{"formula": "the reaction CH2CHNCH* → CHCHNCH* + H* on Al-terminated NiAl(100)", "xc": "harmonic transition-state theory on rev-vdW-DF2", "remark": "this method missed its lab check on barriers", "log10 of the forward rate coefficient in s⁻¹ at 200 °C": 7.1, "log10 of the forward rate coefficient in s⁻¹ at 300 °C": 8.2, "log10 of the forward rate coefficient in s⁻¹ at 400 °C": 9.0, "log10 of the reverse rate constant in s⁻¹ at 300 °C, per site at unit coverages": 4.0}